Calculated properties

## α-cristobalite-type SiO$_{2}$(101) with a surface fluorine concentration of 4.9 × 10¹⁸ atoms m⁻², Zr atom (bonded to 4 Cl, and to F of the surface) of intact adsorbed ZrCl4, θ = 0.61 nm⁻²
r2SCAN on r2SCAN+rVV10 geometries results
Bader atomic charge q(Zr) in the electronic ground state: 2.35 e
Bader charge of Zr with the core hole (hole charge included): 2.29 e
adsorbate Bader electron gain in the core-hole state (overstates charge transfer): 0.05

## the aqueous cleavage of the Si-N bond of Si(NH2)2(OH)-N(SiH3)2 (a cluster model of silicon nitride) by HF2⁻, 3 further explicit waters, etchant at 1 mol/L, associative path
PBE0-D3(BJ)/SMD//B3LYP-D4 results
remark: this method missed its lab check; in ωB97M-V/SMD it lies below a neighboring minimum, so is no barrier from that side
Gibbs free energy of TS2 (2 H transfers) relative to the separated reactants at 25 °C: 21.6 kJ/mol

## amorphous Al$_{2}$O$_{3}$ bearing 7.2 OH per nm², with adsorbed H$_{2}$S, adsorbed without dissociation, 0.90/nm²
r2SCAN+rVV10 results
remark: one small patch, and a learned potential made the glass; the surface is metastable, as it has a lower form
adsorbate net charge from Bader analysis: 0.00 e
VL shift upon adsorption: 0.36 eV

## HfCl$_{4}$ adsorbed on the clean Ir(111) surface, adsorbed without dissociation, 0.98/nm²
rev-vdW-DF2 results
remark: the same calculation in r2SCAN+rVV10 missed its lab check
adsorbate binding energy E$_{b}$ (more negative = stronger binding): -1.83 eV

## B1 zirconium(III) nitride, geometry optimized at the r²SCAN level
LAK + Boltzmann transport with a constant mean free path results
remark: not checked against measurements
Δρ$_{⊥}$/ρ$_{0}$ (orbital, averaged over three axes, Bλ = 100 T·nm): 0.62 %
Δρ$_{⊥}$/ρ$_{0}$ (orbital, averaged over three axes, Bλ = 1000 T·nm): 9.1 %
longitudinal orbital MR (three-axis average, field × mean free path = 100 T nm): 0.41 %
longitudinal orbital MR (three-axis average, field × mean free path = 1000 T nm): 3.7 %

## monolayer of MoS2, then modified (added O: 5.7 per nm²), recoil ejection of MoO6S from the surface, kick along the outward normal to the group MoO6S as a whole, which has 1 Mo-O bond to the surface and whose Mo lies 2.66 Å below the highest atom, 1.40 nm² cell at 0 K
DFT (r2SCAN) results
pre-kick Mo-O surface-attachment bond length: 2.06 Å
Mo-S bond length within the group (before the kick): 2.77 Å
mean Mo-O bond length within the group (before the kick): 1.89 Å
mean O-S bond length within the group (before the kick): 1.50 Å
group Bader charge q$_{Bader}$ before recoil: -0.28 e
pre-recoil Bader charge Q$_{B}$ of the Mo that receives the kick: 2.32 e

## Ca:Hf$_{0.5}$Zr$_{0.5}$O$_{2}$ in the antipolar Pbca phase, 9.38 cation% Ca, with compensating V_O on 4.69% of O sites, fully relaxed Zr$_{15}$Hf$_{14}$Ca$_{3}$O$_{61}$ supercell, one special quasi-random structure
DFT (PBEsol) results
remark: not checked against measurements; a more distorted form of the stress-free polar phase is lower
total energy difference with respect to the polar Pca2_1 polymorph: -35.9 meV per formula unit

## diamond cubic elemental silicon in Fd$\bar{3}$m, Cr-B pair ($\mathrm{Cr_{i}}$–$\mathrm{B_{Si}}$), charge 0, spin 5/2, about C3v symmetry, nucleus: Cr with 1 B at 2.25 Å and 9 Si at 2.47 to 2.79 Å, part of the defect and with the most spin
PBEsol on HSE06 geometries results
spin-up minus spin-down electron count in the atom's Voronoi cell: 3.103 electrons

## K + Ni system (two neutral atoms in free space), lowest-lying state found, classical elastic scattering, repulsive part of the interaction, vs. relative kinetic energy
scalar-relativistic LDA results
remark: not checked against measurements
diffusion cross-section Q⁽¹⁾ at E = 100 eV: 2.99 Å²
diffusion cross-section Q⁽¹⁾ at E = 300 eV: 1.81 Å²
diffusion cross-section Q⁽¹⁾ at E = 1000 eV: 0.983 Å²
diffusion cross-section Q⁽¹⁾ at E = 3000 eV: 0.479 Å²

## breaking of the silicon-silicon bond in Si(SiH$_{3}$)$_{2}$(OH)-SiH$_{3}$ (a molecular model of silicon) by liquid water, no further explicit waters, etchant at 1 mol/L, direct path with no adduct
DLPNO-CCSD(T)/CBS//B3LYP-D4 plus ωB97M-V/SMD solvation results
remark: this method missed its lab check
ΔG‡(25 °C, largest rise from reactants or any earlier minimum): 161.0 kJ/mol
log10(k$_{Eyring}$/s⁻¹) per bond at 25 °C in pure water: -15.4

## gas-phase reaction [CaEt2]2 → 2 CaEt2
a collision-limit estimate on PBE0-D3(BJ) results
remark: not checked against measurements
upper bound on log10(k∞/s⁻¹) at 200 °C: -6.8
upper bound on log10(k∞/s⁻¹) at 300 °C: -2.2
upper bound on log10(k∞/s⁻¹) at 400 °C: 1.0

## gaseous BH2(OiPr), name: isopropoxyborane
binary-encounter-Bethe (BEB) theory on Hartree-Fock orbitals with an ωB97M-V threshold results
remark: not checked against measurements
total electron impact ionisation cross-section at 100 eV: 11.3 Å²
total electron impact ionisation cross-section at 200 eV: 9.14 Å²
total electron impact ionisation cross-section at 500 eV: 5.43 Å²
total electron impact ionisation cross-section at 1000 eV: 3.31 Å²

## ferroelectric orthorhombic hafnium(IV) oxide, Zr-Si pair ($\mathrm{Zr_{Hf}}$–$\mathrm{Si_{Hf}}$), charge -2, C1 symmetry, atom: the defect's Si, with 3 O as neighbours
DFT (r2SCAN) results
on-site IFC along the stiffest principal axis (rest of the lattice fixed): 18.8 eV/Å²
on-site IFC (intermediate axis, other atoms fixed): 15.4 eV/Å²
on-site force constant along the softest direction (all other atoms fixed): 12.5 eV/Å²

## hydrogenated silicon-rich silicon nitride (SRN, a-SiN:H, H atomic fraction 13%) represented by Si$_{52}$N$_{56}$H$_{16}$, reaction Si-N + H2O → Si-OH + H-N of one molecule with one Si-N bond, at one 1.73 Å bond picked as typical, with the attacked Si bonded to 1 H, 2 N and 1 Si, and the leaving N to 3 Si at angles of 108° and 127° to the bond
r2SCAN+rVV10 results
remark: not checked against measurements; the glass is a bond-switching model; other bonds change too
pre-reactive complex energy relative to the separated reactants (free molecule and empty glass): -0.63 eV

## the gas-phase reaction SiH3(SMe) → SiH2 + MeSH
transition-state theory on CCSD(T)//PBE0-D3(BJ) results
remark: not checked against measurements; the saddle lies below the separated products
log10 of the high-pressure-limit rate constant in s⁻¹ at 200 °C: -14.5
log10 of the high-pressure-limit rate constant in s⁻¹ at 300 °C: -9.6
log10 of the high-pressure-limit rate constant in s⁻¹ at 400 °C: -6.1

## Ge + Xe system (two neutral atoms in free space), lowest-lying state found, classical elastic scattering, repulsive part of the interaction, vs. relative kinetic energy
scalar-relativistic LDA results
remark: not checked against measurements
diffusion cross-section Q⁽¹⁾ at E = 100 eV: 5.01 Å²
diffusion cross-section Q⁽¹⁾ at E = 300 eV: 3.07 Å²
diffusion cross-section Q⁽¹⁾ at E = 1000 eV: 1.70 Å²
diffusion cross-section Q⁽¹⁾ at E = 3000 eV: 0.889 Å²

## InGaZnO$_{4}$ in the amorphous phase, O atom (bonded to 1 In, 1 Ga and 2 Zn; 3.46 Å from the defect) at an O vacancy (charge 0; the missing O was bonded to 1 In, 1 Ga and 1 Zn; nearest metals In at 1.4 Å, Ga at 1.6 Å, Zn at 2.3 Å, Zn at 2.8 Å and Zn at 3.0 Å)
LAK on r2SCAN geometries results
remark: such values missed their lab check; a learned potential made the glass
¹⁷O quadrupolar coupling constant C_Q: 2.09 MHz

## substrate-free Hf$_{0.5}$Zr$_{0.5}$O$_{2}$ film with a thickness of 6 cation layers, cut parallel to the (001) plane of the polar Pca21 crystal, after uptake of 1 HF on each of the two surfaces of a 26 Å² cell, polar axis [001], Hf and Zr occupying alternate planes, face polarity assigned from the original cut
r2SCAN+rVV10 results
remark: not checked against measurements; the film left that phase as it relaxed, and what it became depends on the search
effective coordination number (ECN) in cation layer 1, counting from the positively polarised face: 5.9
effective coordination number (ECN) in cation layer 2, counting from the positively polarised face: 6.7
effective coordination number (ECN) in cation layer 3, counting from the positively polarised face: 6.8
effective coordination number (ECN) in cation layer 4, counting from the positively polarised face: 6.8
effective coordination number (ECN) in cation layer 5, counting from the positively polarised face: 6.7
effective coordination number (ECN) in cation layer 6, counting from the positively polarised face: 5.9

## interstitial H near the interface of amorphous SiO2 on amorphous InGaZnO4, 6.0 Å into the amorphous SiO2 from interface 2, bonded to 1 O at charge +1, bonded to 1 Si at charge -1
TASK results
remark: one site in one model; one charge is only metastable; its depth differs with its charge; the same calculation in HSE06 missed its lab check
(+1/0) charge transition level above the a-InGaZnO$_{4}$ VBM: 5.27 eV
(+1/-1) charge transition level above the a-InGaZnO$_{4}$ VBM: 3.91 eV
(0/-1) charge transition level above the a-InGaZnO$_{4}$ VBM: 2.56 eV

## tetragonal (P42/nmc) ZrO$_{2}$:Mg with Mg at a cation-site fraction of 3.12% and compensating V_O at an O-site fraction of 1.56%, film constrained in plane to the (111) net of the polar phase, biaxially strained by -2%, own lowest-energy orientation, alloy modeled by one Zr$_{31}$MgO$_{63}$ SQS
r2SCAN+rVV10 results
remark: this method missed its lab check
ΔE vs. polar Pca21 film: -3.8 meV per formula unit

## sinoite (disilicon dinitride oxide), vacancy-B pair ($\mathrm{V_{N}}$–$\mathrm{B_{Si}}$), charge -1, spin 1/2, about C1 symmetry, nucleus: Si with 1 O at 1.65 Å, 2 N at 1.74 to 1.77 Å and 1 Si at 2.48 Å, 3.43 Å from the atom with the most spin
hybrid DFT (HSE06) results
remark: this charge is never the stable one; the isotropic part lacks core polarization
²⁹Si A-tensor principal component of least magnitude: -454 MHz
²⁹Si A-tensor principal component of second-largest magnitude: -456 MHz
largest-magnitude principal value of the ²⁹Si hyperfine tensor: -514 MHz

## Zn adatom on a free-standing 1T-PtS$_{2}$ monolayer with a nearest-neighbour S divacancy across the layer, one vacancy in the top and one in the bottom face
rev-vdW-DF2 on r2SCAN+rVV10 geometries results
remark: not checked against measurements; the empty opening is metastable
activation energy for penetration of the sheet from its lowest-energy site: 1.27 eV

## Ge(111):Cl (1 Cl on each outermost Ge), recoil ejection of Cl from the surface, single recoil event of 3.943 eV, outermost Cl knocked outward at 0° to the surface normal, 1 Cl-Ge bond to the substrate, 1.25 nm² supercell at 0 K
r2SCAN molecular dynamics results
increase in potential energy at t = 13.38 fs: 1.10 eV
increase in potential energy at t = 25.88 fs: 2.02 eV
increase in potential energy at t = 45.57 fs: 2.81 eV
increase in potential energy at t = 71.47 fs: 3.20 eV
increase in potential energy at t = 102.73 fs: 3.33 eV

## BaPd$_{4}$B in Pnma, crystal structure from r2SCAN, cell edges b, a, c in order of increasing length
HSE06 + Boltzmann transport with a constant mean free path results
remark: the same calculation in r2SCAN missed its lab check; the mean Hall coefficient's sign depends on the scattering that is assumed; so anisotropic that a polycrystal's value can lie far from the mean
ordinary Hall coefficient R$_{0}$ at 295 K in a weak field parallel to a (negative for electron-like carriers): 12.9 ×10⁻¹⁰ m³/C
initial slope dρ_H/dB of the ordinary Hall resistivity for B ∥ b at 295 K (negative if electron-like): -2.12 ×10⁻¹⁰ m³/C
initial slope dρ_H/dB of the ordinary Hall resistivity at 295 K for B ∥ c (negative if electron-like): -8.27 ×10⁻¹⁰ m³/C
direction-averaged ordinary low-field Hall coefficient R$_{H}$ at 295 K (negative for electrons): 0.835 ×10⁻¹⁰ m³/C

## dissociation of adsorbed CHCHCC into adsorbed CCHCC and H on the Al/Co-terminated CoAl(110) surface
RPBE//rev-vdW-DF2 results
forward barrier E$_{a}$,fwd, referenced to the adsorbed reactant: 0.63 eV

## an isolated pair of neutral K and Zn atoms, lowest electronic state found, classical scattering by the repulsive part of the potential, by centre-of-mass energy
scalar-relativistic PBE0 results
remark: not checked against measurements
diffusion cross-section Q⁽¹⁾ at E = 100 eV: 3.46 Å²
diffusion cross-section Q⁽¹⁾ at E = 300 eV: 1.98 Å²
diffusion cross-section Q⁽¹⁾ at E = 1000 eV: 1.02 Å²
diffusion cross-section Q⁽¹⁾ at E = 3000 eV: 0.504 Å²

## the gas-phase oxidative addition IrCl3 + HCl → IrHCl4
ωB97X-D3(BJ) results
Hirshfeld partial charge on Ir in the reaction product: 0.38 e

## gaseous SnOCl2, name: dichlorooxotin
ωB97X-D3(BJ) results
Hirshfeld charge of the tin atom: 0.72 e
Hirshfeld charge of the oxygen atom: -0.45 e
partial charge per Cl atom (Hirshfeld): -0.13 e

## 4H-SiC (space group P6₃mc) with 0.781% of the C atoms replaced by P (3.8×10²⁰ cm⁻³), periodic neutral impurity centers of 3m symmetry, pseudo-cubic site with a first shell of 4 Si, pristine r2SCAN lattice vectors, non-SOC calculation
LAK on r2SCAN geometries results
remark: not checked against measurements; another form is close in energy, and other methods may prefer it
E$_{F}$ − E$_{C}$ (rigid-band approximation, undoped host at the same electron concentration): 0.207 eV
Fermi-level DOS of the undoped crystal in the rigid-band approximation (RBA) at the same electron density n: 4e+21 per eV per cm³

## initially clean Al(110) after adsorption of 8.9 N atoms per nm², A = 0.90 nm² per surface cell
r2SCAN+rVV10 results
remark: a rebuilt layer, which a real surface needn't reach; from a provisional projection
bond-averaged N–Al ICOHP for added N with 4-fold Al coordination and at least one bonded Al more than 0.6 Å above it: -5.13 eV
mean N–Al bond index ICOBI for added N located more than 0.6 Å below the topmost of its 4 bonded Al: 0.61

## Cu2O(100) with 5.6 bridging OH per nm² (a model of copper's native oxide), reaction O-H* + Ru(tmm)(CO)3 → O-Ru(CO)3(tmm·H)* (Ru(tmm)(CO)3 = tricarbonyl(trimethylenemethane)ruthenium) at a full inhibitor layer of bis(dimethylamino)dimethylsilane (bound by SiMe2(NMe2)2 + H* → SiC4H12N* + C2H7N; 1.4 per nm²), 1.43 nm² cell
HSE06-D3(BJ)//r2SCAN+rVV10 results
remark: not checked against measurements
ΔE$_{TS}$ (vs. separated reactants): 0.97 eV
activation barrier relative to the adsorbed state: 1.68 eV
shift of the transition-state energy by the inhibitor, inhibited less uninhibited surface, each at its best site: 0.66 eV
reaction energy from the separated reactants to the adsorbed products: 0.46 eV

## M-phase (P21/c) ZrO$_{2}$ (110) film with 16 layers of metal ions and vacuum on both sides, clean surface
LDA on r2SCAN+rVV10 geometries results
remark: not checked against measurements
surface energy per unit area (mean of both faces): 1.56 J/m2
relative energy with the bulk monoclinic (P21/c) phase set to zero: 235.2 meV per cation
abs(E$_{vac}$(top face) − E$_{vac}$(bottom face)): 0.00 eV